DFT results

At the HSE06+D3(BJ) level, an ultrathin sheet of HfPt₄S₄Se₆ in Cm (layer count 2) (remark: doubtful) shows an E_vac − E_CBM of 4.7 eV.

At the HSEsol level, a (001)-oriented Zr₄CuSe₄S₄ surface in F4̄3m (10.4 Å thick) shows a work function of 4.6 eV.

According to DFT-r2SCAN, the (0001) surface of Pt3Te8 in R-3 (10.8 Å film) has a work function of 4.8 eV.

According to DFT (LDA), NaRhSe₂ in R3̄m has a theoretical bandgap of 0.5 eV.

According to r²SCAN+SOC, a (010)-oriented WMo₂Ge₆ surface in Immm (12.3 Å thick) has a work function of 4.5 eV.

At the DFT-PBEsol level, the (10-10) surface of D019 Fe3Ge in P63/mmc (4.4 Å film) shows a net spin moment of 1.6 μB/atom.

At the DFT-PBEsol level, a (100) film of Hf2IrCo2 (about 10 Å thick (on the ordered crystal's own axes), with Ru for the outermost Co) shows an electronic density of states near the Fermi level (within about 0.2 eV) of 0.965 states/eV per atom.

Measurements on Al0.25Ga0.25In0.5P (alloy, F-43m) find a band gap of 2.25 eV (disordered alloy, at direct-indirect crossover composition). According to DFT-HSE06, In₂GaAlP₄ in I4̄2m has a theoretical widest band gap in the vicinity of the Fermi level of 2.218 eV and a theoretical highest occupied to lowest unoccupied eigenvalue gap of 2.218 eV.

At the MS-PBEl level, ordered PtSe₁.₅Te₀.₅ in C2/m shows an electronic density of states near the Fermi level (within about 0.4 eV) of 0.305 states/eV per atom.

According to DFT-HSE06, In replacing Nb in rock-salt NbC (sublattice concentration 1/16) has an electronic density of states near the Fermi level (within about 0.4 eV) of 0.301 states/eV per atom.

According to DFT-r2SCAN, As replacing Se (site 1 of 2) in a sheet of ZrSe₂I₂ (sublattice concentration 1/12) has an E_vac − E_CBM of 5.0 eV.

At the PBEsol+DMFT level, Ga replacing C in NiC₄N₆ in P4₂/mnm (sublattice concentration 1/16) shows a maximum long-time d-shell magnetic moment in the paramagnetic phase of 1.780 μB and a maximum equal-time d-shell moment of 1.852 μB.

According to DFT-r2SCAN, TiNbCo₅Al in P4/mmm has an electronic density of states near the Fermi level (within about 0.4 eV) of 0.440 states/eV per atom, a spin polarization ratio near the Fermi energy of -10.70 % and a largest atomic spin magnetic moment of 1.276 μB.

According to DFT-HSE06, MoRhP in Pnma (remark: doubtful: it includes the strain energy of another functional's geometry) has a formation energy of -0.8 eV per atom.

At the HSE12s level, Sn substituting for P (4-fold site) in CsCd4P3 in P4/mmm (1 in 12) shows a theoretical highest occupied to lowest unoccupied eigenvalue gap of 0.000 eV and a largest atomic spin magnetic moment of 0.228 μB.

In the lab, SnO2 (P42/mnm) shows a band gap of 3.5 eV (n-type electrode). According to DD-r²SCANH, Si replacing O in rutile SnO₂ (sublattice concentration 1/16) has a theoretical widest band gap in the vicinity of the Fermi level of 1.799 eV and a theoretical highest occupied to lowest unoccupied eigenvalue gap of 1.621 eV.

According to DFT-r2SCAN, Cu₃CaYS₄ in P4̄3m has a mass per unit volume of 3.701 g/cm3, an average nearest-neighbor distance ⟨d_NN⟩ of 2.518 Å, a lattice parameter a of 5.857 Å and an average distance from Cu to its 4 nearest neighbors of 2.525 Å.

At the SevenNet-l3i5 (machine-learned potential) level, Ti3TaRu2 in P4/mmm shows a compression modulus of 202 GPa.

According to MACE-MPA-0 (machine-learned potential), S substituting for O in Rb2PdN2O4Cl2 in Cmce (1 in 16) (remark: doubtful: it relaxed to a cell whose proportions differ from the given one's by over 8%) has a substitution energy of 2.4 eV.

According to DFT-r2SCAN, Ta₈V in I4/mmm has a volume of 18 Å³/atom.

At the DFT-r2SCAN level, a neutral vacant As site (site 2 of 2) in Rb₂As₃ in Fmmm (30-atom host supercell) shows a theoretical widest band gap in the vicinity of the Fermi level of 0.371 eV and a theoretical highest occupied to lowest unoccupied eigenvalue gap of 0.093 eV.

According to r²SCAN+SOC, Ta replacing Nb in NbSi in P2₁3 (sublattice concentration 1/16) (remark: doubtful: it includes the strain energy of another functional's geometry) has a substitution energy of 0.0 eV.

At the DFT-PBEsol level, FeAsSb in P2/m shows a volume of 17 Å³/atom.

At the LAK level, neutral antisite Sn on the Mn sublattice in TiMnIrSn in F4̄3m (32-atom host supercell) (remark: doubtful: the moment doesn't fit the electron count, so bands are partly filled on this k-mesh) shows a net spin magnetisation per cell of 20.64 μB and a largest atomic spin magnetic moment of 3.438 μB.

At the DFT-HSE06 level, a (110)-oriented Zn₃In surface in Cmcm (9.7 Å thick) shows a theoretical bandgap of 0.0 eV.

According to DFT-PBEsol, Hg replacing Au in BaAu₃Ga₂ in P6/mmm (sublattice concentration 1/18) has a substitution energy of 0.4 eV.

At the DFT-HSE06 level, the (110) surface of RhPt4Al5 in P4/m (14.3 Å film) shows a theoretical bandgap of 0.0 eV.

According to TASK, a (100)-oriented KSnH surface in Ama2 (9.3 Å thick) has an E_vac − E_CBM of 2.3 eV.

According to r²SCAN+D3(BJ)-ATM, a neutral vacant Na site in NaBiTi₂O₆ in P4mm (40-atom supercell, referenced to the pure elements) (remark: doubtful) has a defect formation enthalpy ΔH_f of 5.0 eV.

At the PBEsol+DMFT level, CoPd₅ in R32 shows a maximum long-time d-shell magnetic moment in the paramagnetic phase of 1.932 μB and a maximum equal-time d-shell moment of 2.054 μB.

According to DFT-HSE06, a (110)-oriented ordered BaSe₀.₅Te₀.₅ surface in P4/mmm (16.9 Å thick) has an E_vac − E_CBM of 2.3 eV.

According to DFT-HSE06, BaMg2Bi2 in I4/mmm has a theoretical bandgap of 0.6 eV.